DFT results

## In3Ga2P2As3 (space group R3m), Te substituting for As (site 3 of 3), 16.7% Te
rev-vdW-DF2 results
theoretical gap between filled and empty levels: 0.000 eV

## Ge₉Si₁₁P (space group Cm), middle pair
SCAN results
theoretical gap between filled and empty levels: 0.000 eV

## Ga₂InAlSb₄ (space group Pm)
DFT-PBE results
theoretical gap between filled and empty levels: 0.000 eV

## InGa2As2Sb (space group Cm), Zn substituting for Ga, under -1% of biaxial strain in the (001) plane (on the ordered crystal's own axes), 1 in 10
PBE+D3 results
theoretical gap between filled and empty levels: 0.000 eV

## rhombohedral graphite (C) (space group R-3m), B substituting for C, 2% B
PW91 results
theoretical gap between filled and empty levels: 0.000 eV

## AlGa₅As₆ (space group Cm), Sn-on-Ga substitution (site 3 of 3), 6.67% Sn
DFT (LDA) results
theoretical gap between filled and empty levels: 0.000 eV

## KAgO2 (space group Cmcm)
r²SCAN+D3(BJ) results
theoretical gap between filled and empty levels: 1.373 eV

## Ga₂In₂AsSb₃ (space group P1), Ti-on-Ga substitution (next to 4 Sb), 1 in 8
DFT-PBEsol results
remark: doubtful: the moment doesn't fit the electron count, so bands are partly filled on this k-mesh
theoretical gap between filled and empty levels: 0.000 eV

## cubic GaAs, neutral As vacancy, 54-atom cell
PW91 results
theoretical gap between filled and empty levels: 0.000 eV

## ordered In₀.₈₇₅Ga₀.₁₂₅As (space group Pmm2)
DFT-r2SCAN results
theoretical gap between filled and empty levels: 0.088 eV

## ordered Ta₀.₂₅Nb₀.₇₅P (space group C2)
mBJ results
theoretical gap between filled and empty levels: 0.000 eV

## Ge4STe3 (space group Pm)
AM05 results
theoretical gap between filled and empty levels: 0.112 eV